Calculated properties

Crystal & Symmetry & Case & measured & Functional & Remark & Conduction band minimum below the vacuum level [eV] \\
\hline
(110) CsCl-type RbI surface & Pm$\bar{3}$m & film 9.2 angstroms in thickness & RbI (Fm-3m): electron affinity = 1.2 eV & PBE+D4 & - & 1.74 \\
(11$\bar{2}$0) rhombohedral ordered Cd$_{0.5}$Hg$_{0.5}$Te surface & R3m & film 9.2 angstroms in thickness & - & DFT-PBE & - & 4.06 \\
(111) cubic Cs$_2$GeCl$_6$ surface & Fm$\bar{3}$m & film 11.8 angstroms in thickness & - & hybrid DFT (HSE06) & - & 3.84 \\
(110) 3C-SiC surface & - & d$_{slab}$ = 13.9 Å, hydrogen termination & - & DFT-PBEsol & - & 3.49 \\
(11$\bar{2}$0) rhombohedral ordered PbS$_{0.8}$Se$_{0.2}$ surface & R$\bar{3}$m & film 4.2 angstroms in thickness & - & DFT-PBEsol & - & 3.13 \\
GeTe & - & slab model of the (11$\bar{2}$0) surface, approx. thickness 13 Å, Pb instead of the outermost Ge & - & RPBE & - & 3.49 \\
monoclinic InAlS$_3$ & Cm & two-dimensional crystal, 3 monolayers & - & r2SCAN+D3(BJ) & doubtful & 5.50 \\
(001) monoclinic Ga$_2$Al$_2$GeO$_8$ surface & C2/m & film 22.9 angstroms in thickness & - & DFT-PBEsol & - & 5.29 \\
(110) tetragonal ordered PbSe$_{0.5}$Te$_{0.5}$ surface & P4mm & film 9.5 angstroms in thickness & - & HSE06@PBE & - & 3.80 \\
(11$\bar{2}$0) rhombohedral CdIn$_4$As$_4$S surface & R3m & film 4.3 angstroms in thickness & - & PBE+D3(BJ) & - & 3.66 \\
2H-CuGaO2 & P63/mmc & (10-10) surface, 5.1 Å film & - & DFT-PBEsol & - & 4.15 \\
(110) B3 ZnO surface & - & film 6.4 angstroms in thickness & ZnO (P63mc): electron affinity = 4.17 eV (conduction band minimum relative to vacuum) & DFT (LDA) & - & 4.96 \\
low quartz (SiO$_2$) & - & (0001) face, film 11.0 angstroms in thickness & SiO2 (amorphous): electron affinity = 0.9 eV (298 K) & DFT-PBE & - & 4.78 \\
monoclinic ordered Sn$_{0.5}$Ge$_{0.5}$Se & P2$_1$/m & two-dimensional crystal, number of layers: 1 & - & DFT (LDA) & - & 4.45 \\
monoclinic W$_3$MoS$_6$Se$_2$ & Cm & two-dimensional crystal, 2 monolayers & - & DFT (LDA) & doubtful & 4.70 \\
InAl2P3 & P3m1 & (11-20) surface, 5.9 Å film & - & HSE06@PBE & - & 4.75 \\
(001) tetragonal Li$_4$NF surface & I4$_1$/a & film 4.9 angstroms in thickness & - & DFT-PBE & - & 1.71 \\
reidite (ZrSiO$_4$) & - & (001) face, film 8.0 angstroms in thickness & - & HSE06@PBE & - & 2.55 \\
(010) orthorhombic YSc$_2$In$_2$N$_5$ surface & Imm2 & film 4.6 angstroms in thickness & - & DFT (r2SCAN) & - & 2.65 \\
(100) orthorhombic Ga$_3$PAs$_2$ surface & Imm2 & film 7.9 angstroms in thickness & - & HSE03 & - & 3.84 \\
(11$\bar{2}$0) CuPt-type In$_{0.5}$Al$_{0.5}$P surface & - & film 4.0 angstroms in thickness & - & PBE+D3(BJ) & - & 3.69 \\
(11$\bar{2}$0) trigonal ordered ZnS$_{0.5}$Te$_{0.5}$ surface & P3m1 & film 8.1 angstroms in thickness & - & PBEsol+D3(BJ) & - & 3.50 \\
rhombohedral HfZrN$_2$I$_2$ & R3m & two-dimensional crystal, 3 monolayers & - & r2SCAN+rVV10 & doubtful & 4.24 \\
InGaAlAs3 & Imm2 & (010) surface, 6.2 Å film & - & WC & - & 4.70 \\